DFT results

| formula | system | method | upward displacement of the O atom at 6.74 fs [Å] | upward displacement of the O atom at 15.64 fs [Å] | upward displacement of the O atom at 29.13 fs [Å] | upward displacement of the O atom at 43.7 fs [Å] | upward displacement of the O atom at 67.7 fs [Å] |
|---|---|---|---|---|---|---|---|
| initially bare Ru(0001), then modified (added O: 7.9 per nm²) | recoil ejection of O from the surface, kick along the outward normal to the O atom, which has 3 O-Ru bonds to the surface and is outermost, 0.76 nm² cell at 0 K, one trajectory after a recoil of 5.819 eV | r2SCAN molecular dynamics | 0.53 | 1.05 | 1.58 | 2.00 | 2.55 |